Simulation summary

Formula	System	Theory	Remark	Result
one-SH-one-H-per-dimer Ge(100)-(2×1) with all SH on the same side of the row	etch step (*Ge)2(*GeH)Ge(SH) + HF(g) + H2O(g) → (*Ge)(*GeH)GeF(SH) + *GeH + H2O(g) (HF breaking the Ge-Ge back bond, with H2O as the proton's relay), at a site where one Ge atom starts bonded to S at 2.26, Ge at 2.45, Ge at 2.46, Ge at 2.50 Å, 1.28 nm² cell	ωB97M-V//r2SCAN+rVV10	not checked against measurements; a better way to the gas may need less	product desorption energy 0.51 eV
α-cristobalite SiO2(101) with 4.9 F per nm²	etch step (*O)SiF3 + ClF3(g) → *OClF2 + SiF4(g) (ClF3 breaking the last Si-O back bond; once the site has reacted with 2 HF), 1.63 nm² cell	r2SCAN+rVV10	not checked against measurements; a better way to the gas may need less; other bonds change too	desorption energy of the gas-phase product 0.31 eV